DFT results

rutile TiO₂ codoped with 3 P_Ti and 1 Li_Ti per 16 f.u. (stress-free P1 cell, most stable atomic arrangement found, axes from the ideal rutile unit cell (a ≤ b)) was studied in r2SCAN+rVV10 (remark: not checked against measurements; the rutile cell can't hold a distortion that may lower it; undoped rutile TiO2 comes out much too soft; includes local shifts around the defects), where its mean polar displacement of Ti along a equals 0.018 Å, its mean polar displacement of Ti along b equals 0.059 Å and its mean polar displacement of Ti along c equals 0.047 Å.
perovskite BaTiO3 with 1 La for Ba and 1 Ga for Ti in 8 formula units (one quasi-random cell, stress-free, space group R3m, pseudocubic axes a ≤ b ≤ c) was studied in GGA-PBEsol (remark: not checked against measurements; includes local shifts around the defects), where its mean polar displacement of Ti along a equals 0.071 Å, its mean polar displacement of Ti along b equals 0.071 Å and its mean polar displacement of Ti along c equals 0.071 Å.
Within DFT-LDA, TiO₂ (anatase, 16 f.u.) with Pb on 1 of the Ti sites and 2 H in interstitial positions (lowest-energy configuration found, zero stress, space group C2, axes of the ideal anatase cell with a ≤ b) (remark: not checked against measurements; includes local shifts around the defects) is found to have a mean polar displacement of Ti along a of 0.020 Å, a mean polar displacement of Ti along b of 0.020 Å, a mean polar displacement of Ti along c of 0.000 Å and an ionic polarization from formal charges of 2.4 μC/cm².
Within DFT-LDA, (Nd, Al) co-substituted perovskite SrTiO₃ (6 Nd on Sr sites and 6 Al on Ti sites per 8 formula units) (one quasi-random cell, stress-free, space group Amm2, pseudocubic axes a ≤ b ≤ c) (remark: not checked against measurements; omits the quantum motion that keeps real SrTiO3 non-polar; includes local shifts around the defects) is found to have a mean polar displacement of Ti along a of 0.000 Å, a mean polar displacement of Ti along b of 0.016 Å, a mean polar displacement of Ti along c of 0.016 Å and an ionic polarization from formal charges of 0.9 μC/cm².
Within DFT-LDA, anatase TiO2 with 1 Er for Ti and 1 Ta for Ti in 16 formula units (lowest arrangement found, stress-free, space group P1, the ideal anatase cell's axes a ≤ b) (remark: not checked against measurements; includes local shifts around the defects) is found to have a mean polar displacement of Ti along a of 0.007 Å, a mean polar displacement of Ti along b of 0.000 Å and a mean polar displacement of Ti along c of 0.001 Å.